[DFT-PBE] FeNi2O4 in Fd-3m, cubic (remark: doubtful: the cells may be in different spin or electronic states, so their differences needn't come from the stated change): formation energy from the elements = -0.80 eV atom⁻¹
[DFT-PBEsol] SnTiS2Se2, atomically thin sheet: formation energy from the elements = -0.74 eV atom⁻¹